{"compound": "V2Cu4RbCsS8", "space_group": "Pm", "method": "PET-OMAD-S+D3(BJ) (machine-learned potential)", "speed of sound (shear waves, polycrystal) [km/s]": 1.663, "θ_D^el [K]": 202.3}
{"compound": "MoHfZr", "space_group": "P3m1", "method": "DFT (r2SCAN)", "formation energy per atom [eV atom⁻¹]": 0.04}